Simulation summary

At the SCAN level, GaAlO$_3$ (R3m, no. 160) shows a heat of formation of -2.7 eV/atom. According to DFT (PBEsol), MnPd$_2$Ni (P4/mmm, no. 123) (remark: not the ground state) has a density of 10.10 g/cc, an average nearest-neighbor distance ⟨d$_{NN}$⟩ of 2.613 Å, a lattice parameter along the a axis of 2.764 Å, a c-axis lattice parameter of 7.023 Å and a mean distance d$_{avg}$ of the 12 nearest atoms from the Pd site of 2.673 Å. At the DFT (PBEsol) level, MgHg3S4 (C2/m) shows a theoretical E$_g$^dir of 0.856 eV. According to r2SCAN meta-GGA, anatase hafnium oxide (remark: doubtful) has an E − E$_{fluorite}$ of -53.95 meV/atom. At the DFT (PBEsol) level, TiCr$_5$In$_2$ (P$\bar{4}$m2, no. 115) shows a V/N of 14 Å³ per atom. At the SevenNet-0 (machine-learned potential) level, ZnS$_2$C$_2$O$_6$F$_6$ (R$\bar{3}$, no. 148) (remark: doubtful: it includes the strain energy of another functional's geometry) shows a heat of formation of -1.4 eV/atom. According to r2SCAN meta-GGA, HfSeI$_2$ (R3m, no. 160) has a heat of formation of -0.7 eV/atom. At the vdW-DF2 level, Ca$_4$P$_2$BrCl (I$\bar{4}$, no. 82) (remark: doubtful: it includes the strain energy of another functional's geometry) shows a heat of formation of -1.6 eV/atom. At the DFT (PBEsol) level, Pt$_7$Al$_3$ (C2/m, no. 12) shows an electronic density of states near the Fermi level (within about 0.2 eV) of 0.439 states/eV per atom. According to r2SCAN meta-GGA, KAuTeSe$_2$ (C2/c, no. 15) (remark: without LO-TO splitting) has a top zone-centre optical mode of 231 cm⁻¹. According to r2SCAN meta-GGA, LuCuO$_3$ (Pm$\bar{3}$m, no. 221) (with the lattice vectors of LaCuO$_3$) has a Poisson's ratio ν$_H$ in the Hill approximation of 0.286, a longitudinal wave velocity of the polycrystalline aggregate of 5.198 km/s, a S-wave velocity of the polycrystalline material of 2.847 km/s and a θ$_D$ from the mean sound velocity of 420.5 K. At the DFT-LDA level, TlOI (Pmmn, no. 59) shows a compression modulus of 41 GPa. At the r²SCAN+rVV10 level, Mn$_3$AlB$_4$ (Pmmm, no. 47) (+1% (001) biaxial strain) shows a net spin moment of 0.9 μ_B/atom. At the PBEsol+DMFT level, Fe$_2$Co$_3$Ga (P$\bar{3}$m1, no. 164) (+1% (0001) biaxial strain) shows a largest local d moment surviving at long times in the paramagnet of 2.526 Bohr magnetons and a max. instantaneous d moment of 2.753 Bohr magnetons. At the WC level, Ag2MgSiO4 (I-4) (at 8 GPa) shows a V/N of 12 Å³ per atom. According to DFT (PBEsol), Cr$_2$TiTe$_2$Se$_2$ (Cm, no. 8) has a shortest Ti–X distance (X in the first shell) of 2.542 Å and a longest Ti bond length in the first coordination shell of 2.810 Å.